C4F12P2 (space group No. 2) by HSE06+D3(BJ) => formation energy -1.5 eV per atom
Cs2BaSrCl6 (space group P4/m) by PET-OMat-S+D3(BJ) (machine-learned potential) => formation energy -2.6 eV per atom
Ba3GeO5 (space group P-43m) by HSE06 => formation energy -2.6 eV per atom
Ba2Au (space group No. 64) by HSE06 => formation energy -0.5 eV per atom